Computed values

Formula & Case & Method & Interatomic distance of the shorter of the two new Sn-Ge bonds after the reaction [Å] & Product Sn–Ge distance for the longer of the two bonds formed in the reaction [Å] \\
\hline
otherwise chlorine-terminated Ge(001) 2x1 surface & reaction SnCl2(g) → SnCl2* (addition to dangling bonds; the Sn atom bridges the two sites) at the two atoms of one dimer (bare Ge and bare Ge), 2.56 nm² surface cell & r²SCAN+rVV10 & 2.69 & 2.70 \\